{"compound": "m-hafnium(IV) oxide", "system": "Rh-on-Hf substitution, charge +2, spin 3/2, about C1 symmetry, nucleus: Rh with 6 O at 1.85 to 2.13 Å, part of the defect and with the most spin", "method": "PBEsol on HSE06 geometries", "remark": "transition-metal guests' couplings missed their lab check; a lower, rearranged state exists; the orbital term is left out, and may be large", "isotropic hyperfine constant a_iso of rhodium-103 [MHz]": 17.3, "anisotropic ¹⁰³Rh hyperfine constant b (A∥ = a + 2b) [MHz]": -3.95}